Compound  Symmetry  System  Functional  Remark  Result
alpha-AlF3  No. 167  Sb-for-Al substitution  G0W0 from r2SCAN + r2SCAN relaxation energies  the host's gap may be too narrow; not converged with the cell's size; not checked against measurements  transition level above valence band (+1/0) 5.76 eV; transition level above valence band (0/-2) 11.11 eV
B-Ta2O5  -  P-for-Ta substitution  DFT-HSE06  this charge state isn't settled  distance from the P atom to its nearest neighbour, O (charge +2) 1.51 Å; displacement of the P atom from the lattice site (charge +2) 0.66 Å; distance from the P atom to its nearest neighbour, O (charge 0) 1.50 Å; displacement of the P atom from the lattice site (charge 0) 1.62 Å; distance from the P atom to its nearest neighbour, O (charge -2) 1.60 Å; displacement of the P atom from the lattice site (charge -2) 0.44 Å
amorphous SiO2 (low density)  -  reaction Si-O + HF → Si-F + H-O of one molecule with one Si-O bond, at one 1.62 Å bond picked as typical, with the attacked Si bonded to 4 O, and the leaving O to 2 Si at an angle of 125° to the bond  r2SCAN+rVV10  barely checked against measurements; the glass is a bond-switching model; probably about 0.2 eV too low, to judge by coupled cluster on molecules; the attacked bond doesn't fully break  transition-state energy (relative to the free gas and the empty glass) 0.91 eV; activation barrier (from the molecule's lowest state beside the bond) 1.07 eV
reaction Rh(acac)(CO)2(g) + 1/2 H2(g) → Rh(s) + CH3CCH(g) + CH2CO(g) + 2 CO(g) + H2O(g)  -  acac: acetylacetonate  RPBE//rev-vdW-DF2  this method missed its lab check, putting depositions too far uphill  electronic reaction energy 3.95 eV; reaction free energy with each gas at 1 bar (200 °C) 1.02 eV; reaction free energy with each gas at 1 bar (300 °C) 0.46 eV; reaction free energy with each gas at 1 bar (400 °C) -0.09 eV